Simulation summary

1. 4H-SiC in P63mc, Pd on Si's site, 4H polytype, charge +1, spin 1/2, on the hexagonal site of Si, about C3v symmetry, nucleus: C with 3 Si at 1.86 Å and 1 Pd at 2.09 Å, with the most spin: DFT-HSE06 A(¹³C) principal value (smallest in magnitude) 23.1 MHz, ¹³C hyperfine principal value A2 (intermediate in magnitude) 23.1 MHz, A(¹³C) principal value (largest in magnitude) 124 MHz, core-polarization contribution to the ¹³C isotropic hyperfine coupling constant -38.7 MHz